formula  case  functional  remark  charge state of lowest formation energy over the whole Si band gap [e]
regular Si-Si bond near the SiO₂/Si(001) interface (model 3)  d = 1.6 Å into Si from interface 1, site coordinated by 1 O and 3 Si atoms  HISS  one site in one model; shallow levels aren't counted  0.00